Simulation summary

When IrTiSi [Pnma, No. 62] is calculated with PBEsol, the longest Si bond length in the first coordination shell is 2.703 Å.
When NiPdTi2Si4 [Pm, No. 6] (under 1.5 GPa) is calculated with PBEsol, the longest Si bond length in the first coordination shell is 2.891 Å and the volume change is -0.967 %.